Calculated properties

NaP5 [Pnma, no. 62] by DFT-r2SCAN → gap slope with pressure -47.6 meV/GPa, theoretical gap slope with log volume 1.80 eV, theoretical least direct gap slope with log volume 1.93 eV, hydrostatic bulk modulus 37.9 GPa
Na2AgF4 [P21/c, no. 14] by DFT-r2SCAN → gap slope with pressure 2.6 meV/GPa, theoretical gap slope with log volume -0.11 eV, theoretical least direct gap slope with log volume -0.18 eV, log moment slope with log volume 0.07, hydrostatic bulk modulus 44.1 GPa
VP2O7 [Fdd2, no. 43] by r2SCAN+U → gap slope with pressure -74.7 meV/GPa, theoretical gap slope with log volume 3.23 eV, theoretical least direct gap slope with log volume 3.20 eV, log moment slope with log volume 0.10, hydrostatic bulk modulus 43.2 GPa
Ba2P2O7 [P1, no. 1] by DFT-r2SCAN → gap slope with pressure 94.0 meV/GPa, theoretical gap slope with log volume -5.41 eV, hydrostatic bulk modulus 57.6 GPa
Ba5Nb2O9(O2) [C2/c] by DFT-r2SCAN → gap slope with pressure 3.5 meV/GPa, theoretical gap slope with log volume -0.28 eV, theoretical least direct gap slope with log volume -0.28 eV, hydrostatic bulk modulus 80.3 GPa
AgAlTe2 [Pmn21, no. 31] by r2SCAN+rVV10 → gap slope with pressure 68.1 meV/GPa, theoretical gap slope with log volume -3.03 eV, theoretical least direct gap slope with log volume -3.07 eV, hydrostatic bulk modulus 44.5 GPa
CuNiFe2Cr8S16 [R3m, no. 160] by DFT-r2SCAN → gap slope with pressure 0.3 meV/GPa, theoretical gap slope with log volume -0.03 eV, log moment slope with log volume 0.54, hydrostatic bulk modulus 93.9 GPa
Ba2(ClO2)4·7H2O [C2/c, no. 15] by r2SCAN+rVV10 → gap slope with pressure -56.4 meV/GPa, theoretical gap slope with log volume 1.77 eV, theoretical least direct gap slope with log volume 1.77 eV, hydrostatic bulk modulus 31.5 GPa
NiMn(SeO4)2 [P-3m1] by r2SCAN+U → gap slope with pressure -7.8 meV/GPa, theoretical gap slope with log volume 0.70 eV, theoretical least direct gap slope with log volume 0.70 eV, log moment slope with log volume 0.06, hydrostatic bulk modulus 90.3 GPa
delafossite CuRhO2 [R-3m] by DFT-r2SCAN → gap slope with pressure 7.7 meV/GPa, theoretical gap slope with log volume -1.33 eV, theoretical least direct gap slope with log volume -0.25 eV, hydrostatic bulk modulus 173 GPa
Sr3N2 [R-3c] by DFT-r2SCAN → gap slope with pressure 41.0 meV/GPa, theoretical gap slope with log volume -2.36 eV, theoretical least direct gap slope with log volume -2.50 eV, hydrostatic bulk modulus 57.7 GPa
NiAlF5 [Immm] by r2SCAN+U → gap slope with pressure 10.5 meV/GPa, theoretical gap slope with log volume -1.24 eV, theoretical least direct gap slope with log volume -1.31 eV, log moment slope with log volume 0.02, hydrostatic bulk modulus 119 GPa
RbCuO [I4/mmm, no. 139] by DFT-r2SCAN → gap slope with pressure 46.7 meV/GPa, theoretical gap slope with log volume -1.44 eV, theoretical least direct gap slope with log volume -1.52 eV, hydrostatic bulk modulus 30.8 GPa
Ba3MgSn2 [Ibam, no. 72] by DFT-r2SCAN → gap slope with pressure -75.1 meV/GPa, theoretical gap slope with log volume 1.61 eV, theoretical least direct gap slope with log volume 1.61 eV, hydrostatic bulk modulus 21.4 GPa
MgMnGe2O6 [C2/c, no. 15] by r2SCAN+U → gap slope with pressure -27.2 meV/GPa, theoretical gap slope with log volume 3.19 eV, log moment slope with log volume 0.08, hydrostatic bulk modulus 117 GPa
CaAl2Te4 [P4/nbm, no. 125] by r2SCAN+rVV10 → gap slope with pressure -10.3 meV/GPa, theoretical gap slope with log volume 0.31 eV, theoretical least direct gap slope with log volume 0.79 eV, hydrostatic bulk modulus 30.6 GPa